{"formula": "Sr3TbRhO6", "sg": "R-3c", "xc": "r²SCAN", "rms displacement at 298 K (O, c) [Å]": 0.074, "rms displacement at 298 K (O, perpendicular to c) [Å]": 0.085}
{"formula": "orthorhombic praseodymium osmium boride (PrOs₂B₂)", "sg": "Fddd, orthorhombic", "xc": "r²SCAN", "rms displacement at 298 K (Pr, a) [Å]": 0.082, "rms displacement at 298 K (Pr, b) [Å]": 0.067, "rms displacement at 298 K (Pr, c) [Å]": 0.089, "rms displacement at 298 K (Os, a) [Å]": 0.062, "rms displacement at 298 K (Os, b) [Å]": 0.068, "rms displacement at 298 K (Os, c) [Å]": 0.061}